DFT results

formula	space group	system	theory	result
ordered Hf<sub>0.5</sub>Ti<sub>0.5</sub>VSi<sub>4</sub>	Cm	-0.5% biaxial strain in the (001) plane	r2SCAN	electronic density of states near the Fermi level (within about 0.4 eV) 0.407 states/eV per atom; E(ε) − E(0) 0.519 meV/atom; mean in-plane stress σ<sub>∥</sub> (positive = tensile) -1.185 GPa
trisilver arsenide	P6<sub>3</sub>cm	+4.5% biaxial strain in the (0001) plane	LDA	electronic density of states near the Fermi level (within about 0.4 eV) 0.245 states/eV per atom